Calculated properties

HSE gives TaLuAs2 (space group P63/mmc) a bulk elastic modulus of 126 GPa.
PET-OMat-S (machine-learned potential) predicts that Pb3SrSe4 (space group Cmmm) has a bulk elastic modulus of 45 GPa.
PET-OMAD-S (machine-learned potential) predicts that WScBe2S3O3 (space group P1) has a bulk elastic modulus of 118 GPa.
GGA-PBEsol gives ScCsS2 (space group P63/mmc) a bulk elastic modulus of 51 GPa.
GGA-PBEsol predicts that InAl4Ga2P7 (space group Cm) has a bulk elastic modulus of 83 GPa.
rVV10 predicts that Po3Se2S4 (space group P1) has a bulk elastic modulus of 32 GPa.
r2SCAN+D3(BJ) predicts that SnHf2STeSe4 (space group P1) (remark: doubtful: it relaxed to a cell whose proportions differ from the given one's by over 8%) has a bulk elastic modulus of 29 GPa.
PET-OMat-S (machine-learned potential) predicts that InGa3N2As2 (space group R3m) has a bulk elastic modulus of 75 GPa.